First-principles data

* gas-phase dissociation Al(SiMe3)Cl2⁺ → AlCl2 + SiMe3⁺: ωB97M-V//ωB97X-D3(BJ) (remark: not checked against measurements) fragmentation energy at 0 K 0.64 eV
* cubic AlMo<sub>3</sub> (Pm-3n), V_Al–Cl complex, nearest neighbors of Cl: 11 Mo: r²SCAN (remark: not checked against measurements) interstitial Cl–vacancy binding energy without zero-point correction (positive = attractive) 5.63 eV, ZPE-corrected binding energy of interstitial chlorine to the vacancy (positive for attraction) 5.67 eV
* N_O defect in a-In-Ga-O (In/Ga = 2/1), on a threefold-coordinated O site with Ga (1.92, 1.94 Å) and In (2.06 Å) neighbors in the pristine host: r²SCAN (remark: a learned potential made the glass; not checked against measurements, and a related check on crystals missed; one site in one model; in a larger cell the conduction band may take its electrons) (+/-) charge transition level above the VBM 1.54 eV
* MoO<sub>2</sub>Cl<sub>2</sub> adsorbed on a freestanding MoS<sub>2</sub> monolayer with one S vacancy per 16 top-layer S sites, coverage 0.72 per nm², reacted: split into MoOCl2 (on S) and O (on Mo), 1 Mo-O bond opened: rev-vdW-DF2//r2SCAN+rVV10 (remark: not checked against measurements; other products may be lower) energy change on reactive adsorption of the gas-phase molecule (negative if exothermic) -1.16 eV
* F-capped Si(111) with F bonded 1:1 to the top-layer Si atoms, surface F atom (bonded to Hf of the adsorbate; 0.1 Å above the adsorbate-free surface's top heavy atom) beside reacted HfCl4 (split into Cl3FHf (with F from the slab, on F) and Cl (on Si)), surface coverage 0.87 nm⁻²: r2SCAN ΔSCF on r2SCAN+rVV10 geometries (remark: its lab check passed, but had no case like this; an idealized termination; other products may be lower) F 1s binding energy (referenced to the vacuum level of the adsorbate-free surface, calibrated to one measured line) 691.19 eV
* TiCl<sub>4</sub>/Cl-covered GaN(0001), 3 Cl per 4 top Ga, molecular adsorbate, areal density 0.95 nm⁻²: r2SCAN+rVV10 (remark: the slab has an unscreened polarization field) smallest interatomic distance between non-bonded adsorbate Ti and surface Cl atoms 3.79 Å, maximum adsorption-induced Ti–Cl bond length change 0.005 Å
* gaseous ZrCl⁻, triplet, anion of: zirconium monochloride: PBE0-D3(BJ)//ωB97X-D3(BJ) (remark: the singlet is spin-contaminated, so the true gap is probably about twice this) E<sub>el</sub>(S = 0) − E<sub>el</sub>(S = 1) 0.28 eV
* α-cristobalite SiO<sub>2</sub>(101) at a coverage of 4.9 NH<sub>2</sub> nm⁻², band of the antisymmetric N-H stretch of weakly hydrogen-bonded NH2 bonded to Si (8 modes per cell), cell area 1.6 nm²: GGA-PBEsol (remark: such values missed their lab check in r2SCAN+rVV10; one of several forms of this termination) intensity-weighted mean harmonic frequency 3503 1/cm
* bare W(110), reaction CH3O3S* → CH3O2S* + O* at a full inhibitor layer of methanesulfonic acid (bound by MeSO3H → CH3SO3* + ½ H2; 6.1 per nm²), 1.48 nm² cell: transition-state theory on optB88-vdW//r2SCAN+rVV10 (remark: r2SCAN+rVV10 missed its lab check on layers' densities and losses; the products may lie far above their lowest places) log10 of the backward rate constant (s⁻¹) at 250 °C -6.4
* the aqueous equilibrium [Al(H2O)6]³⁺ + C4H5NO4²⁻ ⇌ [Al(C4H5NO4)(H2O)3]⁺ + 3 H2O, ligand, in any protonation state: L-aspartate: ωB97M-V/SMD//B3LYP-D4 with 12 explicit outer waters plus a DLPNO-CCSD(T) correction found without them (remark: the same calculation in ωB97M-V/SMD missed its lab check; the method's mean absolute error on like measurements is 2.3 log units) log₁₀ K<sub>bind</sub> (25 °C) 13.8
* gaseous TaF4(SMe), name: tetrafluoro(methanethiolato)tantalum: ωB97M-V//ωB97X-D3(BJ) S 3p AO contribution to the ionized MO (vertical ionization) 80 %, Ta 5d AO contribution to the ionized MO (vertical ionization) 8 %, H 1s AO contribution to the ionized MO (vertical ionization) 5 %, r<sub>rms</sub> (ionized orbital, vertical ionization) 1.5 Å
* gaseous ZrCl4(thf), name: tetrachloro(tetrahydrofuran)zirconium: binary-encounter-Bethe (BEB) theory on Hartree-Fock orbitals with an ωB97M-V threshold (remark: not checked against measurements; Hartree-Fock's electronic state may differ from DFT's) Maxwell-averaged electron ionisation rate coefficient ⟨σv⟩ at T<sub>e</sub> = 2 eV 3.6e-16 m³/s, Maxwell-averaged electron ionisation rate coefficient ⟨σv⟩ at T<sub>e</sub> = 3 eV 3.8e-15 m³/s, Maxwell-averaged electron ionisation rate coefficient ⟨σv⟩ at T<sub>e</sub> = 5 eV 2.9e-14 m³/s, Maxwell-averaged electron ionisation rate coefficient ⟨σv⟩ at T<sub>e</sub> = 10 eV 1.7e-13 m³/s
* hexagonal Ru (P6<sub>3</sub>/mmc), unsupported Ø 1.21 nm nanowire with [2-1-10] axial orientation, made, temperature 300 K, axial current flow, 23 atoms in the 1D unit cell: RPBE on rescaled r2SCAN geometries (remark: not checked against measurements; functionals differ widely on its moments; its moments gain little, and may vanish with more k-points) ballistic-limit conductance (chemical potential shift Δμ = -0.2 eV) 19.6 G₀, ballistic-limit conductance (chemical potential shift Δμ = -0.1 eV) 19.5 G₀, ballistic-limit conductance (chemical potential shift Δμ = +0.1 eV) 22.0 G₀, ballistic-limit conductance (chemical potential shift Δμ = +0.2 eV) 23.1 G₀
* gas-phase electron-impact dissociative ionization e + SbF<sub>5</sub> → SbF<sub>4</sub>⁺ + F + 2e: ωB97M-V//ωB97X-D3(BJ) (remark: not checked against measurements) thermodynamic energy threshold E<sub>thr</sub> at 0 K 14.10 eV
* a-InGaZnO (In:Ga:Zn = 2:1:1), In atom (neighbours O at 2.07, 2.07, 2.07 and 2.12 Å; nearest metal Ga at 3.06 Å; 2.43 Å from the defect) at an O vacancy (charge +1; the missing O was bonded to 3 In and 1 Zn; nearest metals Zn at 1.9 Å, In at 2.0 Å, In at 2.4 Å, In at 2.7 Å and Zn at 3.5 Å): r²SCAN (remark: a learned potential made the glass; this form is never the stable one in HSE06) s contribution to the local spin moment in the PAW sphere 0.004 electrons, p-orbital spin population in the atom's PAW sphere 0.007 electrons, net spin of d character in the atom's projector augmented-wave sphere 0.008 electrons
* hydrogenated amorphous silicon carbonitride (SiCN:H) with 21% H (modelled as Si46N32C26H28), one NH3 molecule, at one cell's bottleneck, in a ring of 7 Si, 5 C and 2 N atoms, centred 1.05 Å from the nearest atom of the undisturbed glass, closest contact H to H 1.61 Å: r2SCAN+rVV10 (remark: not checked against measurements; the glass is a bond-switching model; for the intact gas, which may also react with the glass; one of the path's saddles is unconfirmed, so the barrier may be too low; a lower path may be missing) permeation barrier (highest point on the lowest-barrier path through the glass, relative to the free gas) 2.52 eV, energy barrier for diffusion along the easiest path through the glass (highest point minus lowest-energy site) 3.19 eV, permeation-barrier zero-point correction ΔE<sub>ZPE</sub> 0.15 eV
* gaseous PH(iPr), name: hydrido(isopropyl)phosphorus: ωB97X-D3(BJ) Hirshfeld charge of the phosphorus atom 0.05 e, Hirshfeld charge of the monatomic H ligand on the P center -0.01 e, iPr group charge (Hirshfeld) -0.04 e, Hirshfeld spin population on the P atom 0.86, Hirshfeld spin density on the terminal H of the central P atom 0.03, Hirshfeld spin population on the isopropyl ligand 0.11
* gaseous SiCl(NMe2), name: chloro(dimethylamido)silicon: ωB97M-V//ωB97X-D3(BJ) cation relaxation energy (E<sub>relaxed</sub> − E<sub>neutral</sub> geometry) -0.51 eV
* gas-phase reaction BH2OH → BHO + H2: PBE0-D3(BJ) (remark: the same calculation in ωB97M-V missed its lab check on main-group barriers) transition-state enthalpy relative to reactants at 298 K, one step 225.2 kJ/mol, activation entropy ΔS‡ at 298 K, 1 bar, one step 0 J/(mol K)
* pair of neutral Si and Cu atoms in vacuum, lowest-energy electronic solution found: scalar-relativistic r2SCAN splitting between the two lowest-energy electron configurations found (R = 1.4 Å) 0.21 eV, splitting between the two lowest-energy electron configurations found (R = 1.5 Å) 0.02 eV, splitting between the two lowest-energy electron configurations found (R = 1.6 Å) 0.21 eV, splitting between the two lowest-energy electron configurations found (R = 1.8 Å) 0.49 eV, splitting between the two lowest-energy electron configurations found (R = 2 Å) 0.64 eV
* V_O near the a-Al<sub>2</sub>O<sub>3</sub>/a-In<sub>3</sub>GaZn<sub>2</sub>O<sub>8</sub> interface, 1.4 Å from interface 2 in a-In<sub>3</sub>GaZn<sub>2</sub>O<sub>8</sub>, coordinated by 1 Ga, 2 In and 1 Zn: TASK (remark: one site in one model; a metastable level in HSE06; not converged with the cell's size; the same calculation in HSE06 missed its lab check) +1/0 CTL referenced to the VBM of amorphous In<sub>3</sub>GaZn<sub>2</sub>O<sub>8</sub> 1.05 eV
* reaction NiCp(NO)* → Ni(NO)* + (Cp)* on Ni-terminated δ-Ni2Si(100) (axes b < a < c): r2SCAN+rVV10//rev-vdW-DF2 (remark: this method puts whole depositions too far uphill) reaction energy for separately adsorbed reactants and products 0.34 eV
* amorphous InGaZnO<sub>4</sub> with 6.9 OH/nm², reaction O-H* + O-SiH2(NHtBu)* → (O)2SiH2* + tBuNH2 (later ligand exchange; following O-H* + SiH2(NHtBu)2 → O-SiH2(NHtBu)* + tBuNH2; the grafted Si is bonded to one O of the surface), 1.16 nm² surface cell: ωB97M-V//r2SCAN+rVV10 (remark: not checked against measurements; may be largely strain; one patch of a glass that a learned potential made) reaction energy with products still adsorbed 0.56 eV
* clean AlAs(110), band of the bend of AsH bonded to three Al (the lower in wavenumber of 2 such; one mode per cell) at the reacting site after the step AsH2C(CH3)3(g) → AsHC(CH3)3* + H* (at two bonded surface atoms (bare Al and bare As)), cell area 1.4 nm²: GGA-PBEsol (remark: not checked against measurements; the product may have lower forms; rough, from few k-points) total in-plane IR intensity per cell (both components added) 53 km/mol